Calculated properties

Calculations on the Au₂S₃ (010) surface (Fdd2) (film thickness 10.6 Å) with PBEsol (remark: doubtful) yield a separation of the film's two opposite outermost atomic planes of 10.20 Å and a min. internuclear distance of 2.238 Å.
With PBEsol, we obtain for the TaVC₂ (101̄0) surface (R3̄m) (film thickness 3.5 Å) a surface energy σ of 3.06 J m⁻².
Calculations on SnGe₂SiO₈ (P1̄) with PBEsol yield an average volume per atom of 9.7 Å3/atom.
Calculations on a two-dimensional structure of HfZrSn₂S₈ (Pm) (2L) with LDA yield an electron affinity of 5.63 eV.
With PBE, we obtain for WFe₂B₃ (Amm2) an electronic density of states near the Fermi level (within about 0.4 eV) of 0.634 states/eV per atom, a DOS spin polarization near E_F of -30.05 % and a maximum site-projected spin moment of 1.561 μB.
With PET-OMat-S (machine-learned potential), we obtain for DyLuZn₁₇ (R3m) an enthalpy of formation of -0.22 eV per atom.
Calculations on a two-dimensional structure of BiSbS₃ (P2₁/m) (1 ML) with LDA yield an ionization potential of 5.99 eV.
Calculations on Ba₃SrS₆ (Imm2) with HSE06 (remark: doubtful: it includes the strain energy of another functional's geometry) yield an energy of mixing ΔE_mix (reference states: Ba₂S₃ and Sr₂S₃, both in space group I41md) of 5.272 meV/atom.
With PET-OMAD-S (machine-learned potential), we obtain for a neutral Rh-on-Cd antisite in RhCd2 (P4/mmm) (under -0.8% of biaxial strain in the (001) plane, 24-atom cell, Cd-rich) an energy of formation of 2.37 eV.
With PBE+D3(BJ), we obtain for BaI2 (P-62m) a calculated largest eigenvalue gap in the neighborhood of the Fermi level of 2.909 eV and a calculated energy gap between occupied and unoccupied states of 2.909 eV.
With MACE-MPA-0 (machine-learned potential), we obtain for niobium at the hafnium position (site 2 of 2) in Hf₃ZrO₈ (Pmm2) (1/6 substitution) a substitution energy of 2.92 eV.
With rSCAN, we obtain for a two-dimensional structure of tetradymite-type Sb₂SeTe₂ (2L) an ionization potential of 4.86 eV.
With LDA, we obtain for the (010) surface of PdNiSi2 (Pmc21) (17.8 Å film) an electronic density of states near the Fermi level (within about 0.2 eV) of 0.422 states/eV per atom.
Calculations on Sn substituting for Sb (site 3 of 3) in Ga2Al2PSb3 (Pm) (16.7% Sn) with r2SCAN+D3(BJ) yield a calculated energy gap between occupied and unoccupied states of 0.000 eV.
Calculations on the (11-20) surface of Al2AsBi (P3m1) (6.4 Å film) with PBE+D3 yield a calculated lowest direct bandgap of 0.590 eV.
Calculations on the TaNiSi (110) surface (F4̄3m) (film thickness 6.0 Å) with PBEsol yield a surface energy σ of 2.19 J m⁻².
Calculations on Na₂Ga₃ (I4/mmm) with PBE yield a calculated electronic band gap of 0.00 eV.
With HSE06@PBE, we obtain for the (11-20) surface of MgZn3S2Se2 (P3m1) (7.8 Å film) a calculated electronic band gap of 3.45 eV.
Calculations on a neutral missing nitrogen atom (site 4 of 4) in GeSi₂N₄ (Cc) (28-site supercell) with PBE yield a calculated largest eigenvalue gap in the neighborhood of the Fermi level of 1.046 eV and a calculated energy gap between occupied and unoccupied states of 0.141 eV.
Calculations on 4H-SnS₂ (P6₃mc) with r2SCAN+rVV10 (remark: doubtful: it includes the strain energy of another functional's geometry) yield an enthalpy of formation of -0.58 eV per atom. In the lab, SnS2 (P-3m1) shows a formation enthalpy of -153.5 kJ/mol, or -0.5303 eV/atom (298 K).
Calculations on the CrSi2-type NbGe₂ (0001) surface (film thickness 6.8 Å) with r2SCAN (remark: doubtful: it includes the strain energy of another functional's geometry) yield a surface energy σ of 1.94 J m⁻².
Calculations on a neutral missing aluminum atom (site 2 of 6) in Al₂PAs (Cm) (48-site supercell) with LDA yield a calculated largest eigenvalue gap in the neighborhood of the Fermi level of 0.995 eV and a calculated energy gap between occupied and unoccupied states of 0.000 eV.
Calculations on a two-dimensional structure of LiOH (P4/nmm) (2L) with r2SCAN+D4 yield an ionization potential of 5.28 eV.
With LDA, we obtain for HfZrTi2Se8 (P2/m) a calculated electronic band gap of 0.00 eV.